Simulation summary

RPBE run on gallium dangling bond back-bonded to three arsenic atoms near the interface of Al2O3 with the (110) surface of In0.5Ga0.5As, 1.2 Å into the In0.5Ga0.5As from interface 1, the upper (110) face of In0.5Ga0.5As against Al2O3, total charge 0, reaction: Ga-H + H2O → Ga-OH + H2 (remark: one path at one site in one model; the products have a lower arrangement; not checked against measurements) finished: energy of the final state relative to the neutral passivated site alone and H2O in the gas = 0.18 eV